* amorphous HfO2 with 6.7 F per nm², Cl atom (bonded to Hf of the surface) of reacted MoO2Cl2 (split into ClMoO2 (on Hf and O) and Cl (on Hf)), coverage 0.84 per nm²: HSE06 ΔSCF on r2SCAN+rVV10 geometries (remark: its lab check passed, but had no case like this; one small patch, and a learned potential made the glass; the surface is metastable, as it has a lower form; other products may be lower) Cl 2p3/2 binding energy (referenced to the vacuum level of the adsorbate-free surface, calibrated to one measured line) 203.52 eV
* the gas-phase reaction Mo(CH2CHCH2)4 → Mo(CH2CHCH2)2 + CH2CHCH2CH2CHCH2: ωB97M(2)//PBE0-D3(BJ) (remark: the same calculation in ωB97M-V missed its lab check on main-group barriers; the saddle lies below the separated products; the products need a change of spin) activation enthalpy of an individual reaction step at 298 K 135.8 kJ/mol
* CH3OH* → CH2OH* + H* on the Si-terminated Mo5Si3(110) surface: harmonic transition-state theory on RPBE//rev-vdW-DF2 log₁₀ of the forward rate constant kf (s⁻¹) at 200 °C 2.4, log₁₀ of the forward rate constant kf (s⁻¹) at 300 °C 4.2, log₁₀ of the forward rate constant kf (s⁻¹) at 400 °C 5.4, base-10 logarithm of the per-site reverse rate constant in s⁻¹ at 300 °C and unit coverages 3.3, log10 γ at 300 °C, γ = reaction probability per gas-surface collision -13.6
* CaPdSn2 (space group Cmcm), r2SCAN-optimized geometry with lattice parameters a < c < b: HSE06 + Boltzmann transport with a constant mean free path (remark: the same calculation in r2SCAN missed its lab check) apparent carrier density 1/(e·abs(⟨RH⟩)) at 295 K 4.30 ×10²² cm⁻³, Hall mobility per nm of mean free path at 295 K 0.819 cm²/Vs